{"compound": "MgCdO2", "space_group": "Pmmn", "method": "r²SCAN", "E_f [eV per atom]": -2.0}
{"compound": "Ga4Co2Hf3", "space_group": "#143", "system": "neutral Ga_Hf, calculated in a cell of 27 atoms", "method": "rev-vdW-DF2", "DOS near EF (about ±0.4 eV) [states/eV per atom]": 0.520}
{"compound": "Co5Ni3Ag2", "space_group": "P3m1", "method": "HSE06", "DOS near EF (about ±0.4 eV) [states/eV per atom]": 0.268, "spin polarisation of the electronic states near the Fermi level [%]": -17.70, "largest local magnetic moment (spin contribution) [Bohr magnetons]": 2.294}
{"compound": "AgCuAu2Sn2", "space_group": "C2/m", "system": "Pd substituting for Ag, 1 in 6", "method": "HSE06", "DOS near EF (about ±0.4 eV) [states/eV per atom]": 0.274}